Computed values

Q: What does PBEsol give for Pd3Pt5 (R-3m, rhombohedral)?
A: The formation enthalpy is -0.03 eV per atom.

Task: estimate the r2SCAN+rVV10 result for Sc2MnNiAu8 (I4/mmm).
Answer: formation enthalpy -0.45 eV per atom

Task: estimate the PBEsol result for AlGaCuHf (Pmmm, orthorhombic).
Answer: formation enthalpy -0.40 eV per atom

Q: What does PET-OMat-S (machine-learned potential) give for Ni5Fe3 (P2/m, monoclinic)?
A: The formation enthalpy is -0.05 eV per atom.

Q: What does HSE06 give for In3GaAs3Bi (R3m, rhombohedral) (remark: doubtful: it includes the strain energy of another functional's geometry)?
A: The formation enthalpy is -0.29 eV per atom.

Q: What does PET-OMAD-S+D3(BJ) (machine-learned potential) give for AlHgSbTe (R3m, rhombohedral)?
A: The formation enthalpy is -0.06 eV per atom.

In experiments on SiO2 (trigonal, P3121), the formation enthalpy is -910.86 kJ/mol (298 K).
Q: What does SCAN+rVV10 give for SiO2 (C2221, orthorhombic)?
A: The formation enthalpy is -3.09 eV per atom.

Task: estimate the HSE06 result for InZrY2N (P4/mmm, tetragonal) (remark: doubtful: it includes the strain energy of another functional's geometry).
Answer: formation enthalpy -1.02 eV per atom

Task: estimate the PET-OMAD-S (machine-learned potential) result for Pd7In (I4/mmm).
Answer: formation enthalpy -0.23 eV per atom

Q: What does LDA give for Ga2AlK3Sb3H3 (Cm, monoclinic) (remark: doubtful: it includes the strain energy of another functional's geometry)?
A: The formation enthalpy is -0.35 eV per atom.

Q: What does PBEsol give for Y2Ba2AsP (Imma, orthorhombic)?
A: The formation enthalpy is -0.89 eV per atom.

Task: estimate the MS0 result for PtHf2Se6 (P-3m1, trigonal) (remark: doubtful: it includes the strain energy of another functional's geometry).
Answer: formation enthalpy -1.05 eV per atom

Q: What does HSE06 give for Cu2Mo (Fd-3m, cubic) (remark: doubtful: it includes the strain energy of another functional's geometry)?
A: The formation enthalpy is 0.35 eV per atom.

Q: What does RPA@r2SCAN give for SrRuHgH6 (R3m)?
A: The formation enthalpy is -0.14 eV per atom.

Q: What does r2SCAN give for Cd2MgSe3 (Cc, monoclinic)?
A: The formation enthalpy is -1.00 eV per atom.

Task: estimate the rMS-RPBEl result for Al3Ga3P4As2 (P3m1, trigonal).
Answer: formation enthalpy -0.48 eV per atom

Task: estimate the SOGGA result for TiLa2MgO6 (R-3, rhombohedral).
Answer: formation enthalpy -3.32 eV per atom

Q: What does r2SCAN+D3(BJ) give for SnCs2Cl4Br2 (C2/m, monoclinic)?
A: The formation enthalpy is -1.77 eV per atom.

Q: What does PBEsol give for InSc2Mg (Cmcm, orthorhombic)?
A: The formation enthalpy is -0.33 eV per atom.

Q: What does HSE06 give for Ir6WTa (P4/mmm, tetragonal) (remark: doubtful: it includes the strain energy of another functional's geometry)?
A: The formation enthalpy is -0.61 eV per atom.

Task: estimate the AM05 result for HgGeF6 (R-3).
Answer: formation enthalpy -2.22 eV per atom

Task: estimate the r2SCAN+rVV10+SOC result for NaLaOsH6 (F-43m).
Answer: formation enthalpy -0.59 eV per atom

Task: estimate the LDA result for Ga5N2PAs2 (R3m, rhombohedral) (remark: doubtful: it includes the strain energy of another functional's geometry).
Answer: formation enthalpy -0.22 eV per atom

Task: estimate the r2SCAN+rVV10 result for Al3GaP2Sb2 (R3m, rhombohedral) (remark: doubtful: it includes the strain energy of another functional's geometry).
Answer: formation enthalpy -0.34 eV per atom

Task: estimate the PET-OMAD-S (machine-learned potential) result for Ga3In3Sc2N8 (P3m1, trigonal).
Answer: formation enthalpy -0.62 eV per atom

Task: estimate the PET-MAD-S 1.6 (machine-learned potential) result for MoTi2Si2 (C2/m, monoclinic) (remark: doubtful: it relaxed to a cell whose proportions differ from the given one's by over 8%).
Answer: formation enthalpy -0.38 eV per atom

Task: estimate the rVV10 result for TiZrSe6 (Pm, monoclinic).
Answer: formation enthalpy -0.90 eV per atom

Task: estimate the r2SCAN+SOC result for Zr2Ta4C3 (P31m, trigonal).
Answer: formation enthalpy -0.68 eV per atom

Task: estimate the PBEsol result for Cs2AgRhF6 (Fm-3m).
Answer: formation enthalpy -2.00 eV per atom

Q: What does BLYP give for SnCuPdHf (F-43m, cubic)?
A: The formation enthalpy is -0.30 eV per atom.

Task: estimate the LDA result for Mg4SrBa (F-43m, cubic).
Answer: formation enthalpy -0.11 eV per atom

Q: What does r2SCAN+SOC give for YAcK2Se4 (P2/m, monoclinic)?
A: The formation enthalpy is -2.06 eV per atom.